bare (111)-oriented Ir, band of the skeletal bend at CH bonded to two C and Ir (mixed with the bend of IrH bonded to 9 Ir; the 3rd highest in wavenumber of 3 such; 2 modes per cell) at the reacting site before the step C5H5* + H* → CpH (earlier: CpH dissociates at a bond to H), cell covering 1.0 square nanometres; PBEsol (remark: not checked against measurements); infrared intensity (per cell, field normal to the surface): 0.0 km/mol
a-SiO2 with 4.1 surface OH sites per nm², band of the bend of OH bonded to Si (the lower in wavenumber of 2 such; 2 modes per cell) at the reacting site before the step O-H* + O-HfCl3* → (O)2HfCl2* + HCl (earlier: HfCl4 binds at O-H and loses Cl as HCl), cell covering 1.5 square nanometres; PBEsol (remark: not checked against measurements; one small patch, and a learned potential made the glass); infrared intensity (per cell, field normal to the surface): 18 km/mol